According to r²SCAN, As substituting for Si at the coincidence interface of Si-terminated CoSi2(111) with Ti(0001) (one solute atom per 0.86 nm², matched at 7:12 surface cells, rotated by 10.9°, Ti strained by -2.2% and -2.2%) (remark: not checked against measurements; an idealized interface, with no sites tried inside the Ti; the partner has distorted; the fracture surfaces are metastable; the host has moments that may be an artifact; the interface was relaxed in a higher electronic state; the conductor would break within itself first) has a free-surface segregation energy from a substitutional site in bulk CoSi2 (negative if bound) (solute on the Ti fracture surface) of -1.78 eV.
At the r²SCAN level, Cl replacing Si at the coincidence-lattice interface between Ru(0001) and Si-terminated CoSi$_2$(111) (1 solute per 0.86 nm², 7:13 surface unit cell match, twist angle 5.2°, Ru strain 2% and 2%) (remark: not checked against measurements; an idealized interface, with no sites tried inside the Ru; the conductor would break within itself first) shows an energy to move a solute from a substitutional site in bulk CoSi$_2$ to the CoSi$_2$ fracture surface (negative if bound) of -3.62 eV.
At the r²SCAN level, Al substituting for Co at the coincidence interface of Si-terminated CoSi2(111) with Ta-terminated WC-type TaN(0001) (one solute atom per 0.86 nm², matched at 7:12 surface cells, rotated by 10.9°, TaN strained by -2.2% and -2.2%) (remark: not checked against measurements; an idealized interface, with no sites tried inside the TaN; the conductor would break within itself first) shows an energy to move a solute from a substitutional site in bulk CoSi$_2$ to the CoSi$_2$ fracture surface (negative if bound) of -1.76 eV.
According to r²SCAN, B-for-Si substitution at the β-Si$_3$N$_4$(0001)/Si-terminated CoSi$_2$(111) CSL interface (solute coverage 1 atom per 0.49 nm², 4:1 coincidence cell, 0° rotation, Si$_3$N$_4$ strained -1.2% and -1.2%) (remark: not checked against measurements; an idealized interface, with no sites tried inside the Si3N4; the fracture surfaces are metastable) has an energy to move a solute from a substitutional site in bulk CoSi$_2$ to the CoSi$_2$ fracture surface (negative if bound) of -0.60 eV.
At the r²SCAN level, S substituting for Co at the coincidence interface of Si-terminated CoSi2(111) with Si-terminated 3C-SiC(111) (solute coverage 1 atom per 1.10 nm², 9:13 coincidence cell, 13.9° rotation, SiC strained 1.5% and 1.5%) (remark: not checked against measurements; an idealized interface, with no sites tried inside the SiC) shows an energy to move a solute from a substitutional site in bulk CoSi$_2$ to the CoSi$_2$ fracture surface (negative if bound) of -2.33 eV.
At the r²SCAN level, S substituting for Si at the coincidence interface of Si-terminated CoSi2(111) with bcc Ta(110) (1 solute per 1.22 nm², 5:8 surface unit cell match, twist angle 24.7°, Ta strain 0.5% and -1.5%) (remark: not checked against measurements; an idealized interface, with no sites tried inside the Ta; the conductor would break within itself first) shows an energy to move a solute from a substitutional site in bulk CoSi$_2$ to the CoSi$_2$ fracture surface (negative if bound) of -2.03 eV.